Simulation summary

O vacancy close to the Al0.25Ga0.75N(0001)/Al2O3 interface (0.8 Å into the amorphous Al2O3 from interface 1, the Ga face, (0001), of Al0.25Ga0.75N against Al2O3) was studied in HSE06 (remark: one site in one model; a nearby site is lower; a lower state of another sort isn't counted; a lower structure may be missing; this method missed its lab check), where its transition level above valence band of Al0.25Ga0.75N (+2/0) equals 2.37 eV.
Within TASK, interstitial H near the Si3N4/Al0.25Ga0.75N interfaces on both polar faces (1.2 Å into the Al0.25Ga0.75N from interface 1, the metal face, (0001), of Al0.25Ga0.75N against Si3N4, bonded to 1 N at charge +1, bonded to 2 Al + 1 Ga at charge -1) (remark: one site in one model; a metastable level in HSE06; the H stays a proton, with its electrons on the stack's own atoms; the same calculation in HSE06 missed its lab check) is found to have a transition level above valence band of Al0.25Ga0.75N (+1/0) of 3.48 eV.